Calculated properties

| Compound | System | Theory | Remark | Result |
|---|---|---|---|---|
| Mo adatom on Al/Mo-terminated A15 Mo3Al(100) | ideal cut, lowest-energy termination | DFT (r2SCAN) | not checked against measurements; a lower path may exist; may include the magnetism of the slab's underside; uses lower magnetic states in which it wasn't relaxed; this ideal face wouldn't be stable in equilibrium | Vineyard attempt frequency (along the slower of two perpendicular surface axes) 1.5 THz; magnitude of the saddle's imaginary frequency (along the slower of two perpendicular surface axes) 2.1 THz |
| non-crystalline In–Ga–Zn oxide with [In]:[Ga]:[Zn] = 2:1:3 | Zn atom (bonded to 4 O; 3.47 Å from the defect) at an O vacancy holding one H (charge +1; as H on metal; the missing O was bonded to 2 In and 1 Zn; nearest metals Zn at 1.8 Å, In at 2.0 Å, In at 2.3 Å, In at 3.3 Å and Zn at 3.5 Å) | LAK on r²SCAN geometries | such values missed their lab check; a learned potential made the glass | quadrupole coupling C_Q of ⁶⁷Zn -15.5 MHz |
| a free-standing (010) film of 8 cation layers cut from non-polar orthorhombic (Pbcn) Hf0.5Zr0.5O2 | indexed on a 4.9 × 5.7 × 5.2 Å cell, Hf and Zr in alternate planes, bare | r²SCAN+rVV10 | not checked against measurements | effective coordination number in cation layer 7 (counted from the face with the higher vacuum level) 5.7; effective coordination number in cation layer 8 (counted from the face with the higher vacuum level) 4.7 |
| a-SiCN:H with 21 at.% H (modeled as Si46N32C26H28) | one triplet O2 molecule, at one cell's lowest site, centred 2.54 Å from the nearest atom of the undisturbed glass, closest contact O to H 2.47 Å | rev-vdW-DF2 on r²SCAN+rVV10 geometries | not checked against measurements; the glass is a bond-switching model; the search can miss sites where the gas takes an electron or reacts; for the intact gas, which may also react with the glass | solution energy (from the free gas, negative if bound) -0.31 eV |
| H-terminated Si(100)-(2×1), one H per surface dimer atom | reaction PCl3 → PCl2* + Cl* (opening one of the surface's Si-Si bonds), 1.18 nm² cell, gas at 10 Pa | transition-state theory on rev-vdW-DF2//r²SCAN+rVV10 | this method missed its lab check on sticking probabilities; with estimated vibrations | log10 of the net rate per site in s⁻¹, ignoring competing reactions (150 °C) -14.7; log10 of the net rate per site in s⁻¹, ignoring competing reactions (250 °C) -11.9; log10 of the net rate per site in s⁻¹, ignoring competing reactions (350 °C) -10.0; log10 of the net rate per site in s⁻¹, ignoring competing reactions (450 °C) -8.6 |
| a free-standing (001) film of 6 cation layers cut from polar orthorhombic (Pca21) HfO2 | polar axis c, with 3 H2O taken up on each face and 1 × (H⁺ taken off on the positive face and H⁺ added on the negative face) per 26 Å² cell | HSE06 on r²SCAN+rVV10 geometries | not checked against measurements; some molecules are loosely bound and turn easily; sensitive to the arrangement of H | vacuum level at the polarization's positive face minus that at its negative face 1.24 eV |
| dissociation of adsorbed HCl into adsorbed Cl and H on Mo(110) with 10.7 preadsorbed O atoms per nm² | 1.12 nm² cell | r²SCAN+rVV10//rev-vdW-DF2 | not checked against measurements; an adsorbed state may be short-lived; the layer rearranges into a lower form than its reference; the layer has a lower arrangement that the search missed | reaction energy (each species adsorbed separately) -1.84 eV |
| methylated amorphous SiO2 as a model for SiOCH, with 2.8 Si–CH3 nm⁻² and 1.4 OH nm⁻² | reaction [C5H9O2]* + Ru(tmm)(CO)3 → [C5H9O2]Ru(tmm)(CO)2* + CO (Ru(tmm)(CO)3 = tricarbonyl(trimethylenemethane)ruthenium) at a full inhibitor layer of pivalic acid (bound by tBuCOOH + OH* → C5H9O2* + H2O; 0.7 per nm²), 1.45 nm² cell, gas at 10 Pa | transition-state theory on optB88-vdW//r²SCAN+rVV10 | not checked against measurements; an unconfirmed saddle; one patch of a glass that a learned potential made; the slab may have a lower form; with estimated vibrations | log10 of the rate constant of the reaction from the adsorbed state in s⁻¹ (250 °C) -6.2 |